DFT results

| compound | space group | method | ΘD (elastic) [K] |
|---|---|---|---|
| Be2Sn2P3Sb | C2 | DFT-PBEsol | 372.3 |